GaSc2Si (Amm2, no. 38)
functional: r²SCAN
permittivity at 633 nm (ε1): 6.8
permittivity at 633 nm (ε2): 13

UTh2Ba3N6 (C2/m, no. 12)
functional: r²SCAN
states at the Fermi level per eV per atom of its element (Ba 5d): 0.54
states at the Fermi level per eV per atom of its element (Th 6d): 0.16
states at the Fermi level per eV per atom of its element (Th 5f): 0.040
states at the Fermi level per eV per atom of its element (U 6d): 0.050
states at the Fermi level per eV per atom of its element (U 5f): 0.27
states at the Fermi level per eV per atom of its element (N 2p): 0.019